We ran r²SCAN+rVV10 on LuAuS₂ [P6₃/mmc] and found that its shortest Au–S distance is 2.28 Å and its shortest Lu–S distance is 2.66 Å.
We ran r2SCAN on Mg3Hf2TiN6 [C2/m] and found that its shortest Ti–N distance is 2.11 Å, its shortest Hf–N distance is 2.16 Å and its shortest Mg–N distance is 2.19 Å.
We ran r2SCAN on Sc₆SnSe₄ [Cmcm] and found that its shortest Sc–Se distance is 2.61 Å and its shortest Sc–Sn distance is 2.92 Å.
We ran r²SCAN+rVV10 on C₁₁H₁₂N₂O₉ [P-1] and found that its shortest H–O distance is 1.02 Å, its shortest C–H distance is 1.08 Å, its shortest O–N distance is 1.23 Å, its shortest C–O distance is 1.24 Å and its shortest C–C distance is 1.38 Å.
When Ba7Ga4Ge9 [Fmm2] is calculated with r2SCAN, the shortest Ga–Ge distance is 2.45 Å and the shortest Ba–Ge distance is 3.35 Å.
We ran r2SCAN on TlSrIO6 [P312] and found that its shortest I–O distance is 1.89 Å, its shortest Tl–O distance is 2.25 Å and its shortest Sr–O distance is 2.55 Å.
When Ca(NH₃BH₃)₂(BH₄)₂ [Aea2] is calculated with r²SCAN+rVV10, the shortest N–H distance is 1.02 Å, the shortest B–H distance is 1.21 Å and the shortest Ca–H distance is 2.37 Å.
We ran r²SCAN+rVV10 on C₁₀H₅ClF₂N₂OS [P-1] and found that its shortest C–Cl distance is 1.71 Å and its shortest C–S distance is 1.74 Å.
When YNi₂Al₅ [I4/mmm] is calculated with r2SCAN, the shortest Ni–Al distance is 2.40 Å and the shortest Y–Al distance is 2.89 Å.
We ran r2SCAN on Heusler ScPd₂In and found that its shortest Pd–In distance is 2.83 Å and its shortest Sc–Pd distance is 2.83 Å.
We ran r²SCAN+rVV10 on Cs₂GeOS₂ [C2/m] and found that its shortest Ge–O distance is 1.85 Å, its shortest Ge–S distance is 2.15 Å, its shortest Cs–O distance is 3.38 Å and its shortest Cs–S distance is 3.43 Å.
When C11H13BrN2O2S2 [P-1] is calculated with r²SCAN+rVV10, the shortest C–Br distance is 1.91 Å.
When NiRhPd₂ [P4/mmm] is calculated with r2SCAN, the shortest Ni–Pd distance is 2.61 Å and the shortest Rh–Rh distance is 2.70 Å.
We ran r²SCAN+rVV10 on YAlSe₃ [Pm] and found that its shortest Al–Se distance is 2.32 Å and its shortest Y–Se distance is 2.80 Å.
When NbPd₉Ag₂ [P4/mmm] is calculated with r2SCAN, the shortest Nb–Pd distance is 2.73 Å, the shortest Pd–Pd distance is 2.73 Å and the shortest Pd–Ag distance is 2.79 Å.
We ran r2SCAN on Sr3Zn7Ga4 [C2/m] and found that its shortest Zn–Ga distance is 2.59 Å, its shortest Zn–Zn distance is 2.61 Å, its shortest Sr–Ga distance is 3.15 Å and its shortest Sr–Zn distance is 3.17 Å.
When InSnBi [F-43m] is calculated with r²SCAN+rVV10, the shortest In–Sn distance is 3.18 Å and the shortest Sn–Bi distance is 3.18 Å.
We ran r2SCAN on BiAlV₂O₈ [P-3m1] and found that its shortest V–O distance is 1.63 Å, its shortest Al–O distance is 1.89 Å and its shortest Bi–O distance is 2.42 Å.
When RbCeHgTe3 [Cmcm] is calculated with r²SCAN+rVV10, the shortest Hg–Te distance is 2.80 Å, the shortest Ce–Te distance is 3.21 Å and the shortest Rb–Te distance is 3.66 Å.
When La₂NiRh₂ [Immm] is calculated with r2SCAN, the shortest Ni–Rh distance is 2.56 Å and the shortest La–Rh distance is 2.89 Å.
When LaNiPd₂Ga₄ [R-3m] is calculated with r2SCAN, the shortest Ni–Ga distance is 2.51 Å, the shortest Pd–Ga distance is 2.55 Å and the shortest La–Ga distance is 3.14 Å.
We ran r²SCAN+U on CaVSb₂O₈ [Cmmm] and found that its shortest V–O distance is 1.89 Å, its shortest Sb–O distance is 1.95 Å and its shortest Ca–O distance is 2.23 Å.
We ran r2SCAN on SrSO₃ [P2₁/m] and found that its shortest S–O distance is 1.53 Å and its shortest Sr–O distance is 2.62 Å.
When Ni₉PdPt₂ [P4/mmm] is calculated with r2SCAN, the shortest Ni–Pt distance is 2.55 Å, the shortest Ni–Ni distance is 2.56 Å and the shortest Ni–Pd distance is 2.56 Å.
We ran r2SCAN on TiCu₈ [I4/mmm] and found that its shortest Cu–Cu distance is 2.52 Å and its shortest Ti–Cu distance is 2.59 Å.
We ran r2SCAN on ScAgAl₂ [Pnma] and found that its shortest Ag–Al distance is 2.58 Å, its shortest Al–Al distance is 2.65 Å and its shortest Sc–Al distance is 2.91 Å.
When Pd4Pt4Cu [I4/mmm] is calculated with r2SCAN, the shortest Pt–Pt distance is 2.69 Å and the shortest Pd–Cu distance is 2.71 Å.
We ran r2SCAN on CePd₅Ge₃ [Pnma] and found that its shortest Pd–Ge distance is 2.44 Å and its shortest Ce–Ge distance is 3.15 Å.
When Na₄PdTi₃S₈ [Pm] is calculated with r2SCAN, the shortest Ti–S distance is 2.41 Å, the shortest Pd–S distance is 2.50 Å and the shortest Na–S distance is 2.76 Å.
When HfCo₃Al₂ [P-3m1] is calculated with r2SCAN, the shortest Co–Al distance is 2.44 Å and the shortest Hf–Co distance is 2.57 Å.
When Sc₃RhAl₃Ge₂ [P-62m] is calculated with r2SCAN, the shortest Rh–Al distance is 2.57 Å, the shortest Al–Ge distance is 2.60 Å and the shortest Sc–Rh distance is 2.76 Å.
We ran r²SCAN+rVV10 on Ni₃FeSe₈ [C2/m] and found that its shortest Ni–Se distance is 2.37 Å and its shortest Fe–Se distance is 2.39 Å.